{"compound": "alpha-gallium(III) nitride", "system": "chromium in an interstitial position, in the lowest-energy configuration along its migration path", "method": "DFT-r2SCAN", "remark": "the supercell may bias an open shell's anisotropy; not checked against measurements", "lowest diagonal component of the elastic dipole tensor in its principal axes, for charge state +3 and a Fermi level at the valence band edge (positive if it swells the crystal) [eV]": 5.7, "intermediate principal value of the elastic dipole tensor (positive = expansive) for charge state +3, Fermi level at the VBM [eV]": 20.8, "maximum eigenvalue of the elastic dipole tensor P_ij for q = +3 and E_F = E_VBM (positive = expansive) [eV]": 20.8}
{"compound": "rutile SnO2", "space_group": "P42/mnm", "system": "Ga on Sn's site next to interstitial H, charge 0", "method": "DFT-r2SCAN", "remark": "such values missed their lab check", "defect-induced change in the 1s binding energy of one oxygen atom 3.9 Å from the center of the defect (initial-state model, relative to the perfect crystal) [eV]": 0.25}
{"compound": "hydroxylated α-cristobalite SiO2(101) with 4.9 single silanols per nm²", "system": "reaction O-SiH2(NEt2)* + H2O + H2O → O-SiH2(OH)* + HNEt2 + H2O (co-reactant's ligand exchange; following O-H* + SiH2(NEt2)2 → O-SiH2(NEt2)* + HNEt2; the grafted Si is bonded to one O of the surface), surface supercell of 1.63 nm²", "method": "r2SCAN+rVV10", "product-state bond length of the newly formed Si–O bond [Å]": 1.64}
{"compound": "cubic boron nitride", "system": "pair made of a carbon-for-boron substitution and a vacancy on the nitrogen sublattice, lowest-energy configuration for each charge state", "method": "DFT-r2SCAN", "remark": "not checked against measurements", "lowest diagonal component of the elastic dipole tensor in its principal axes, for charge state +1 and a Fermi level at the valence band edge (positive if it swells the crystal) [eV]": -9.3, "intermediate principal value of the elastic dipole tensor (positive = expansive) for charge state +1, Fermi level at the VBM [eV]": -9.3, "maximum eigenvalue of the elastic dipole tensor P_ij for q = +1 and E_F = E_VBM (positive = expansive) [eV]": 7.8}
{"compound": "reaction 3 Ir(CH2CHCH2)(CO)3(g) + SiH2Cl2(g) → Ir3Si(s) + 3/2 CH3CHCH2(g) + 3/2 CH2CCH2(g) + 9 CO(g) + 2 HCl(g)", "method": "ωB97M-V with measured sublimation enthalpies and rev-vdW-DF2's formation energy of the solid", "remark": "this method missed its lab check", "ΔH_r at 298 K [eV]": 4.16}
{"compound": "theta-Al2O3", "space_group": "C2/m", "system": "Si migration by the vacancy mechanism, path: the lowest for long-range travel along one line, on Al's site, paired with a vacancy of Al, charge -2", "method": "DFT-HSE06", "remark": "a rival form or path lies close; not checked against measurements", "lowest principal value of the elastic dipole difference, saddle point minus orientation-averaged ground state (positive = expansive) [eV]": -8.0, "intermediate principal component of the activation elastic dipole, saddle point minus orientation-averaged ground state (positive if it expands the crystal) [eV]": -3.1, "max. principal value of the migration dipole tensor, transition state minus orientational average of the ground state (> 0 for expansion) [eV]": 17.5}
{"compound": "bare (100)-oriented silicon surface with asymmetric dimers in a primitive (2×2) pattern", "system": "O atom (in C5MoO5; bonded to C, and to Si of the surface) of reacted Mo(CO)6 (split into C5MoO5 (on Si) and CO (on Si)), surface coverage 0.85 nm⁻²", "method": "PBEsol ΔSCF on r2SCAN+rVV10 geometries", "remark": "its lab check passed, but had no case like this; other products may be lower", "O 1s core-level binding energy (CLBE, from the surface's pre-adsorption vacuum level, aligned to one measured peak) [eV]": 538.59}
{"compound": "rutile (titania)", "system": "aluminum in an interstitial position", "method": "DFT-HSE06", "remark": "a lower state may be missing; this method missed its lab check on levels", "PL band width W(300 K) for hole capture by the +2 state [eV]": 0.67}